BaMg4Si3 (P4/mmm)
functional: DFT-r2SCAN
formation energy: -0.34 eV per atom